* TiGeSb in P4/nmm, No. 129, (100) facet, film thickness 9.2 Å: PBE work function φ 4.30 eV